First-principles data

Q: What does r²SCAN give for Ti dopant on the Si sublattice at the C-core Lomer dislocation (pure edge) in SiC (silicon carbide) (space group F$\bar{4}$3m) (Burgers vector 1/2⟨110⟩, line along ⟨110⟩, glide plane (001), core structure: 5/7 ring, one defect per 12.3 Å of line) (remark: the crystal between the cell's cores is strongly sheared)?
A: The Ti nearest-neighbour distance at the dislocation core (q = 0) is 2.04 Å, the q_Löwdin(Ti) at the dislocation core, defect charge q = 0 is 1.24 e, the core-centre distance of the minimum-energy site, charge 0 is 3.1 Å and the Voronoi excess volume, before segregation, of its most favourable core site at charge 0 is 19.8 %.